crystal	case	theory	remark	result
the gas-phase dissociative electron attachment e⁻ + AgCl(PH3) → Ag(PH3)⁻ (as loosely held pieces) + Cl	-	CCSD(T)//ωB97X-D3(BJ)	not checked against measurements	thermodynamic threshold energy at 0 K 3.05 eV
gas-phase dissociative electron attachment e⁻ + WF6(SMe2) → WF5(SMe2)⁻ + F	-	PBE0-D3(BJ)//ωB97X-D3(BJ)	not checked against measurements	thermodynamic threshold energy at 0 K 2.03 eV
fluorinated m-HfO2(001) with 7.6 bridging F/nm²	C atom (in C3H9Si; bonded to 3 H and Si; C-Si 1.87 Å) of reacted SiMe3Cl (split into C3H9Si (on O) and Cl (on Hf)), adsorbed at a surface density of 0.95 × 10¹⁴ per cm²	r2SCAN ΔSCF on r2SCAN+rVV10 geometries	its lab check passed, but had no case like this; one of several forms of this termination; the surface is metastable, as it has a lower form; other products may be lower	C 1s core ionization energy (relative to the vacuum level of the surface with no adsorbate, calibrated using one experimental peak) 289.65 eV
Si dangling bond (backed by two Si and one O) with added F near the interface of HfO2/SiO2 on Si(001)	distance from interface 1 0.6 Å, within Si, upper (001) face adjoining SiO2	HSE06 hybrid DFT	one site in one model; the site was built around H, so may be tight; a lower structure may be missing; not checked against measurements	binding energy (positive = bound) relative to interstitial F located 6.5 Å into the Si, with the Fermi level at the Si valence band maximum 2.31 eV; BE vs. interstitial F at depth 6.5 Å in Si (EF at Si midgap, positive = bound) 3.28 eV; fluorine binding energy relative to its interstitial position 6.5 Å into the silicon (Fermi energy at the conduction-band minimum of Si, positive if favourable) 3.31 eV
the reaction Ti(NH3)F4* → Ti(NH2)F4* + H* on N/Ti-terminated TiN(100)	-	r2SCAN+rVV10//rev-vdW-DF2	this method puts whole depositions too far uphill	surface reaction energy ΔE, each adsorbate in its own cell 0.28 eV
the gas-phase dissociation Mo(NtBu)(NH2)⁻ → Mo(NH2) + NtBu⁻	-	ωB97M-V//ωB97X-D3(BJ)	not checked against measurements; a structure keeps a stray imaginary mode	dissociation energy at 0 K 5.17 eV
amorphous In-Ga-Zn-O (In:Ga:Zn = 1:3:2)	O atom (bonded to 2 In, 1 Ga and 1 Zn; to 1 In, 1 Ga and 1 Zn without the defect; 2.40 Å from the defect) at an O vacancy (charge 0; the missing O was bonded to 1 In and 3 Ga; nearest metals Ga at 1.4 Å, Ga at 1.5 Å, Ga at 2.4 Å, In at 2.4 Å and Ga at 3.2 Å)	r2SCAN meta-GGA	not checked against measurements; a learned potential made the glass; with the core hole its sign may differ	initial-state O 1s core-level binding energy shift relative to the O average in the defect-free film 0.16 eV; O 1s binding energy shift in the initial-state approximation, relative to the same atom without the defect 0.42 eV
one N atom replacing one O atom in amorphous In-Zn oxide (In:Zn atomic ratio 5:1)	for EF at the conduction band minimum and ½N2 and ½O2 reservoirs, at the oxygen site formerly bound to indium at 2.09, 2.14 and 2.19 Å	r2SCAN meta-GGA	a learned potential made the glass; not checked against measurements, and a related check on crystals missed; a single hole may be bound too weakly; one site in one model	defect formation energy E^f[X^q] for q = 0 4.76 eV